Computed values

When a Ga atom (bonded to 4 O; 3.01 Å from the defect) at an O vacancy holding one H (charge -1; as H on metal; the missing O was bonded to 4 In; nearest metals In at 1.9 Å, In at 2.0 Å, In at 2.5 Å, In at 2.7 Å and Ga at 3.6 Å) in InGaZnO4 in a low-density amorphous state at 5.53 g/cm³ is calculated with HSE06 on r2SCAN geometries (remark: such values missed their lab check; a learned potential made the glass; metals trap two of the electrons, and in HSE06 such forms are almost never as stable as charge +1; includes a lasting rearrangement of the glass), the gallium-71 quadrupolar coupling C_Q is 12.1 MHz.